Calculated properties

SiI<sub>4</sub> on α-cristobalite SiO<sub>2</sub>(101) with 4.9 single silanols per nm² (coverage 0.61 per nm², intact) was studied in r2SCAN+rVV10, where its minimum H-bond length, surface O-H···I (H···acceptor distance) equals 2.70 angstrom and its largest change in I-Si bond length on adsorption equals 0.022 angstrom.